Calculations on the (10-11) surface of PaMnRu2 (R-3m) with r²SCAN (remark: perhaps lowered by a distortion) yield a surface energy of 1.59 J/m2. With r²SCAN+rVV10, we obtain for a (001)-oriented surface of Mo2 O11 V2 (#11) a semilocal electron affinity of 7.22 eV and a semilocal ionisation energy of 8.77 eV. With r²SCAN, we obtain for Be2 O1 S1 (#122) a shear modulus of 97 GPa and a Young's modulus of 238 GPa. With r²SCAN+rVV10, we obtain for a (0001)-oriented surface of Ge6 Sn1 (#148) a work function of 4.58 eV. Calculations on B6 Hf4 Pb1 Tl1 (#156) with r²SCAN yield a shear modulus of 97.7 GPa and a Young's modulus of 233 GPa. With r²SCAN, we obtain for Nb3 Si2 (#127) a density of 7.01 g/cm³, an energy above competing phases of 16 meV/atom, a cohesive energy of 6.43 eV/atom and a states at Fermi level of 0.66 per eV per atom. With r²SCAN, we obtain for a (100)-oriented surface of Rh4 W1 Zn3 (#123) an adsorption energy of whole H2 in r2SCAN of -0.64 eV. With r²SCAN, we obtain for Al3 Cu5 In2 O10 (#12) a density of 5.79 g/cm³, an energy above competing phases of 62 meV/atom and a cohesive energy of 5.01 eV/atom. Calculations on Cu1 O12 Ru3 (#161) with r²SCAN+U yield a volume of 18.6 Å³/atom. Calculations on Al1 Ge1 Te1 (#166) with HSE yield a calculated band gap of 1.11 eV. With a search for surface states (r²SCAN+rVV10), we obtain for Ag1 Cu1 Mg1 Si1 Te4 (#82) (remark: a learned potential puts a cut that couldn't be used 0.11 J/m² lower) a calculated part of the gap that surface states fill of 0.00 eV, a calculated reach of filled surface states into the gap of 0.00 eV and a calculated reach of empty surface states into the gap of 0.00 eV. Calculations on CsCdSb (P4/nmm) with r²SCAN+rVV10 yield a shear modulus of 10 GPa and a Young's modulus of 26 GPa.